Formula, Symmetry, Case, Functional, Remark, Result
AlN, -, "cadmium dopant on an aluminum site, net spin 2 μB at charge +1 and 1 μB at charge 0", DD-r²SCAN, such values missed their lab check, vertical emission energy if radiative (electron capture at charge +1) 5.21 eV; vertical photoionization energy (electron release from charge 0) 6.37 eV; vertical emission energy if radiative (hole capture at charge 0) 0.27 eV; vertical photoionization energy (hole release from charge +1) 1.44 eV
m-HfO2, -, "interstitial iridium, net spin 1 μB at charge 0 and 0 μB at charge -1, in a metastable form at charge 0", DD-r²SCAN, one charge is never the lowest (negative U); the host also self-traps holes; such values missed their lab check, vertical emission energy if radiative (hole capture at charge -1) 2.84 eV; vertical photoionization energy (hole release from charge 0) 5.10 eV
beta-Si3N4, -, "cadmium dopant on a silicon site, net spin 1 μB at charge +1 and 2 μB at charge 0", r²SCAN, the spin is unsure; a lower electronic state was found; one charge would lose its carrier to a band; such energies were too low in their lab check, vertical emission energy if radiative (electron capture at charge +1) 1.87 eV; vertical photoionization energy (hole release from charge +1) 3.12 eV
diamond cubic Si, Fd-3m, "Ga on Si's site next to a vacancy of Si, net spin 1 μB at charge 0 and 2 μB at charge -1", HSE06, the spin is unsure; such energies were too low in their lab check, vertical emission energy if radiative (electron capture at charge 0) 0.27 eV; vertical photoionization energy (electron release from charge -1) 0.64 eV; vertical emission energy if radiative (hole capture at charge -1) 0.49 eV; vertical photoionization energy (hole release from charge 0) 0.87 eV
α-quartz SiO2, -, "boron–vacancy complex (B_Si–Vac_O), net spin 0 μB at charge +1 and 1 μB at charge 0, in a metastable form at charge +1", r²SCAN, such energies were too low in their lab check, vertical emission energy if radiative (electron capture at charge +1) 1.11 eV; vertical photoionization energy (electron release from charge 0) 6.02 eV; vertical emission energy if radiative (hole capture at charge 0) 0.59 eV; vertical photoionization energy (hole release from charge +1) 5.49 eV
4H-SiC, -, "beryllium dopant on a silicon site, on the hexagonal site of Si, net spin 1 μB at charge -1 and 0 μB at charge -2", HSE06, such energies were too low in their lab check, vertical emission energy if radiative (electron capture at charge -1) 1.28 eV; vertical photoionization energy (electron release from charge -2) 2.51 eV; vertical emission energy if radiative (hole capture at charge -2) 0.63 eV; vertical photoionization energy (hole release from charge -1) 1.86 eV
GaN, -, "rhenium dopant on a gallium site, net spin 1 μB at charge +3 and 2 μB at charge +2", r²SCAN, such energies were too low in their lab check, vertical emission energy if radiative (electron capture at charge +3) 1.76 eV; vertical photoionization energy (hole release from charge +3) 0.61 eV
monoclinic ZrO2, -, "lithium dopant on a zirconium site, net spin 1 μB at charge 0 and 0 μB at charge -1", r²SCAN, such energies were too low in their lab check, vertical emission energy if radiative (electron capture at charge 0) 1.96 eV
Ge, -, "substitutional niobium, net spin 1 μB at charge 0 and 2 μB at charge -1", HISS, such values missed their lab check, vertical emission energy if radiative (electron capture at charge 0) 0.76 eV; vertical photoionization energy (electron release from charge -1) 0.83 eV; vertical emission energy if radiative (hole capture at charge -1) 0.23 eV; vertical photoionization energy (hole release from charge 0) 0.30 eV